DFT results

Calculations on huntite-type GdGa₃B₄O₁₂ with PBE yield a D_calc of 4.984 g cm⁻³, a nearest-neighbor distance averaged over all atoms of 1.520 Å, a lattice parameter along the a axis of 9.572 Å, a lattice constant c of 7.579 Å and a mean bond length between the Gd site and its 6 nearest neighbours of 2.373 Å.
With PBE, we obtain for Sc₂ZrHfO₇ [Cmc2₁] a D_calc of 5.351 g cm⁻³, a nearest-neighbor distance averaged over all atoms of 2.030 Å, a lattice parameter along the a axis of 3.748 Å, a lattice constant b of 29.32 Å, a lattice constant c of 5.326 Å and a mean bond length between the Hf site and its 5 nearest neighbours of 2.050 Å.
Calculations on GaAl₂H₉ [P3̄m1] with PBE yield a D_calc of 1.791 g cm⁻³, a nearest-neighbor distance averaged over all atoms of 1.723 Å, a lattice parameter along the a axis of 4.878 Å, a lattice constant c of 5.974 Å and a mean bond length between the H site and its 2 nearest neighbours of 1.725 Å.
With rev-vdW-DF2, we obtain for Pt4S2SeTe5 [P3m1] a D_calc of 9.325 g cm⁻³, a nearest-neighbor distance averaged over all atoms of 2.644 Å, a lattice parameter along the a axis of 3.746 Å, a lattice constant c of 22.88 Å and a mean bond length between the Pt site and its 6 nearest neighbours of 2.654 Å.
Calculations on CdPt7 [Fm-3m] with PBEsol yield a D_calc of 20.00 g cm⁻³, a nearest-neighbor distance averaged over all atoms of 2.789 Å, a lattice parameter along the a axis of 7.888 Å and a mean bond length between the Cd site and its 12 nearest neighbours of 2.789 Å.
With PBEsol, we obtain for ZrNi₄Zn [F4̄3m] (-0.8% (110) biaxial strain) a D_calc of 8.787 g cm⁻³, a nearest-neighbor distance averaged over all atoms of 2.470 Å, a min. Ni–1NN distance of 2.331 Å, a maximum first-shell Ni–neighbour separation r_max of 2.395 Å and a (110) out-of-plane strain of 0.707 %.
With PBEsol, we obtain for MnCo₃PbGa₃ [R3] a D_calc of 9.707 g cm⁻³, a nearest-neighbor distance averaged over all atoms of 2.435 Å, a lattice parameter along the a axis of 6.757 Å, a lattice constant c of 8.413 Å and a mean bond length between the Ga site and its 8 nearest neighbours of 2.601 Å.
With r2SCAN, we obtain for Sn5Si3 [P3m1] a D_calc of 4.825 g cm⁻³, a nearest-neighbor distance averaged over all atoms of 2.631 Å, a lattice parameter along the a axis of 4.332 Å, a lattice constant c of 14.35 Å and a mean bond length between the Sn site and its 4 nearest neighbours of 2.717 Å.